Computed values

Crystal, Symmetry, System, Functional, Remark, Result
L12 Au₃Cu, -, +1.5% biaxial strain in the (001) plane, EAM (force field), -, "energy relative to the unstrained cell 2.169 meV/atom; mean in-plane stress, positive in tension 1.403 GPa"
monoclinic Pt1 S2 Se2 Zr1, #12, +1% biaxial strain in the (100) plane, LDA, -, "energy relative to the unstrained cell 1.491 meV/atom; mean in-plane stress, positive in tension 1.177 GPa"
rhombohedral Mo2 Ni9 Ti1, #160, +0.5% uniaxial strain along [0001], PET-OMat-S (machine-learned potential), -, "energy relative to the unstrained cell 0.231 meV/atom; uniaxial stress, positive in tension 1.277 GPa"
VMnAg5, Cm, +3.38% shear strain between [010] and [001], PET-OMat-S (machine-learned potential), not the ground state, energy relative to the unstrained cell 3.424 meV/atom; shear stress 1.894 GPa
orthorhombic Mo1 O9 W2, #65, +0.75% biaxial strain in the (001) plane, PET-OMAD-S (machine-learned potential), -, "energy relative to the unstrained cell 2.276 meV/atom; mean in-plane stress, positive in tension 3.212 GPa"
rhombohedral C, #166, +1% uniaxial strain along [11-20], LDA, -, "energy relative to the unstrained cell 2.736 meV/atom; uniaxial stress, positive in tension 10.06 GPa"
orthorhombic Cd4 Mg1 Te5, #44, "+3.6% biaxial strain in the (010) plane, other dimensions held", MACE-MPA-0 (machine-learned potential), -, "energy relative to the unstrained cell 21.32 meV/atom; mean in-plane stress, positive in tension 2.475 GPa"
trigonal N6 Nb2 V3 Zr1, #156, -1% uniaxial strain along [0001], PET-OMAD-S (machine-learned potential), -, "energy relative to the unstrained cell 1.466 meV/atom; uniaxial stress, positive in tension -4.862 GPa"
cubic Cs4 S4 Sn1, #215, +1.2% biaxial strain in the (001) plane, GGA-PBEsol, -, "energy relative to the unstrained cell 0.828 meV/atom; mean in-plane stress, positive in tension 0.322 GPa"
tetragonal Cu2 O2 Sr1, #141, "+1.6% biaxial strain in the (001) plane, other dimensions held", MACE-MPA-0 (machine-learned potential), -, "energy relative to the unstrained cell 3.119 meV/atom; mean in-plane stress, positive in tension 2.013 GPa"
rock-salt PbTe, Fm-3m, +1% biaxial strain in the (001) plane, LDA, -, "energy relative to the unstrained cell 2.717 meV/atom; mean in-plane stress, positive in tension 1.325 GPa"
W3GeSi5, Cm, -1.5% uniaxial strain along [010], GGA-PBEsol, -, "energy relative to the unstrained cell 4.544 meV/atom; uniaxial stress, positive in tension -7.157 GPa"
Hf3NbO8, P-4m2, "+1.6% biaxial strain in the (110) plane, other dimensions held", GGA-PBE, -, "energy relative to the unstrained cell 6.556 meV/atom; mean in-plane stress, positive in tension 6.037 GPa"
monoclinic S1 Se3 Sn2, #6, +2.4% uniaxial strain along [001], PBE+D3(BJ), -, "energy relative to the unstrained cell 3.953 meV/atom; uniaxial stress, positive in tension 2.171 GPa"
monoclinic Nb2 O8 Ti1 W1, #6, +0.5% uniaxial strain along [001], PET-OMat-S (machine-learned potential), -, "energy relative to the unstrained cell 0.122 meV/atom; uniaxial stress, positive in tension 0.659 GPa"
orthorhombic Ge4 Si1, #74, "-2.25% biaxial strain in the (010) plane, other dimensions held", Tersoff (force field), -, "energy relative to the unstrained cell 14.82 meV/atom; mean in-plane stress, positive in tension -5.026 GPa"
Y2GeSiO7, Cm, -1.5% uniaxial strain along [001], SevenNet-0 (machine-learned potential), -, "energy relative to the unstrained cell 0.965 meV/atom; uniaxial stress, positive in tension -1.445 GPa"
monoclinic Ge1 N8 Si5, #6, "+1.6% uniaxial strain along [100], other dimensions held", CHGNet 0.3.0 (machine-learned potential), -, "energy relative to the unstrained cell 2.405 meV/atom; uniaxial stress, positive in tension 4.364 GPa"
orthorhombic Nb2 O5, #25, +4.5% biaxial strain in the (001) plane, PET-MAD-S 1.6 (machine-learned potential), -, "energy relative to the unstrained cell 46.66 meV/atom; mean in-plane stress, positive in tension 13.32 GPa"
RbAgO, I4/mmm, -1.5% biaxial strain in the (100) plane, WC, -, "energy relative to the unstrained cell 1.820 meV/atom; mean in-plane stress, positive in tension -0.842 GPa"
FePSe3, R-3, -2.4% biaxial strain in the (0001) plane, PBE+D3(BJ), doubtful, "energy relative to the unstrained cell 9.724 meV/atom; mean in-plane stress, positive in tension -3.884 GPa; density of states within about 0.2 eV of the Fermi level 0.391 states/eV per atom"
CuAu-ordered Ga2SbAs, P-4m2, +2.25% biaxial strain in the (100) plane, revTPSS, -, "energy relative to the unstrained cell 9.241 meV/atom; mean in-plane stress, positive in tension 2.593 GPa"
orthorhombic Mo1 O6 Te1, #31, +1% biaxial strain in the (010) plane, rev-vdW-DF2, -, "energy relative to the unstrained cell 1.723 meV/atom; mean in-plane stress, positive in tension 2.385 GPa"
Hf3 Se5 Te1, -, "two-dimensional (2D) nanosheet, +1.6% uniaxial strain along a shortest lattice vector", GGA-PBE, -, "energy relative to the unstrained cell 2.014 meV/atom; uniaxial stress, positive in tension 0.983 N/m"
Pb1 Se2 Zn1, -, "two-dimensional (2D) nanosheet, +1.5% biaxial strain in its plane", LDA, -, "energy relative to the unstrained cell 4.091 meV/atom; mean in-plane stress, positive in tension 1.245 N/m"
rhombohedral Mg1 O5 Zn4, #160, -2.25% biaxial strain in the (0001) plane, PET-OMAD-S (machine-learned potential), -, "energy relative to the unstrained cell 9.029 meV/atom; mean in-plane stress, positive in tension -5.468 GPa"
monoclinic Al2 In1 N3, #8, +3% biaxial strain in the (010) plane, SevenNet-l3i5 (machine-learned potential), -, "energy relative to the unstrained cell 22.06 meV/atom; mean in-plane stress, positive in tension 9.356 GPa"
SiO2, Cc, +1% uniaxial strain along [010], non-SCC DFTB (tight binding), -, "energy relative to the unstrained cell 0.161 meV/atom; uniaxial stress, positive in tension 0.381 GPa"
Ba2ZrSnO6, P4/mmm, "+1% uniaxial strain along [100], other dimensions held", SevenNet-l3i5+D3(BJ) (machine-learned potential), -, "energy relative to the unstrained cell 1.299 meV/atom; uniaxial stress, positive in tension 2.749 GPa"
tetragonal Ba1 Hf2 O6 Pb1, #123, +0.75% biaxial strain in the (110) plane, MACE-MPA-0 (machine-learned potential), -, "energy relative to the unstrained cell 1.569 meV/atom; mean in-plane stress, positive in tension 2.267 GPa"
cubic C1 Mg3 Te1, #221, -1.6% biaxial strain in the (001) plane, GGA-PBEsol, -, "energy relative to the unstrained cell 4.384 meV/atom; mean in-plane stress, positive in tension -2.522 GPa"
trigonal Ag5 As1 In1 O6, #149, +0.5% biaxial strain in the (0001) plane, SevenNet-0 (machine-learned potential), -, "energy relative to the unstrained cell 0.401 meV/atom; mean in-plane stress, positive in tension 0.900 GPa"